- (benzene)(1,3-cyclohexadiene)ruthenium adsorbed on W(110), with half a layer of O in threefold hollows (2×1), coverage 0.88 per nm², intact: r2SCAN+rVV10 (remark: at best metastable, as a reacted form is lower in r2SCAN+rVV10) shortest H-W bond length between adsorbate and surface 2.47 angstrom, largest Ru-C bond length change, adsorbed minus free molecule 0.022 angstrom, largest C-H bond length change, adsorbed minus free molecule 0.017 angstrom, largest C-C bond length change upon adsorption -0.012 angstrom